DFT results

Q: What does r2SCAN meta-GGA give for GaTaHfC (R3m)?
A: The bulk modulus is 176 GPa.

Task: estimate the r2SCAN meta-GGA result for LaRu2As2 (I4/mmm) (no spin).
Answer: bulk modulus 110 GPa

Task: estimate the r2SCAN meta-GGA result for lithium carbodiimide (I4/mmm).
Answer: bulk modulus 53 GPa

Q: What does r2SCAN meta-GGA give for LaB2C2 (P4/mbm)?
A: The bulk modulus is 169 GPa.

Task: estimate the r2SCAN+rVV10 result for BeRbP (C2/m).
Answer: bulk modulus 31 GPa

Task: estimate the r2SCAN meta-GGA result for RhV2Sb3 (R-3c).
Answer: bulk modulus 103 GPa

Q: What does r2SCAN+rVV10 give for potassium tetrabromomercurate(II) (P21)?
A: The bulk modulus is 13 GPa.

Q: What does r2SCAN+rVV10 give for SrRu2As2 (I4/mmm)?
A: The bulk modulus is 86 GPa.

Task: estimate the r2SCAN meta-GGA result for AlMgB2 (R3m).
Answer: bulk modulus 124 GPa

Task: estimate the DFT (PBE) result for Pt5PdTm2B2 (P4mm).
Answer: bulk modulus 175 GPa

Task: estimate the DFT (PBE) result for VNbS2 (P-3m1).
Answer: bulk modulus 144 GPa

Q: What does r2SCAN meta-GGA give for Zn3Cu3Pt4Pd2 (P4/mmm) (spin polarisation off)?
A: The bulk modulus is 185 GPa.

Q: What does r2SCAN+rVV10 give for Ga2LiBrCl6 (Cc)?
A: The bulk modulus is 12 GPa.

Task: estimate the DFT (PBE) result for MnPbBa2O6 (Fm-3m).
Answer: bulk modulus 123 GPa

Q: What does r2SCAN meta-GGA give for W4TiC5 (R-3m) (spin polarisation off)?
A: The bulk modulus is 374 GPa.

Q: What does r2SCAN meta-GGA give for Co2Sc (Fd-3m) (spin polarisation off)?
A: The bulk modulus is 177 GPa.

Q: What does r2SCAN meta-GGA give for In4CoMgCe (P4/mmm)?
A: The bulk modulus is 60 GPa.

Task: estimate the r2SCAN meta-GGA result for GdPt2 (Imma).
Answer: bulk modulus 130 GPa

Task: estimate the r2SCAN meta-GGA result for BaLa(BO3)(CO3) (P21/m).
Answer: bulk modulus 73 GPa

Task: estimate the r2SCAN+rVV10 result for TaCsS3 (P212121).
Answer: bulk modulus 20 GPa

Task: estimate the r2SCAN+rVV10 result for Hg3Tl2Ge2Te8 (P222).
Answer: bulk modulus 24 GPa

Q: What does r2SCAN meta-GGA give for KTaSe2 (P63/mmc)?
A: The bulk modulus is 67 GPa.

Task: estimate the r2SCAN meta-GGA result for Bi2FeTm6 (P-62m).
Answer: bulk modulus 62 GPa

Q: What does r2SCAN meta-GGA give for MnZnCs2F6 (P4/mmm)?
A: The bulk modulus is 73 GPa.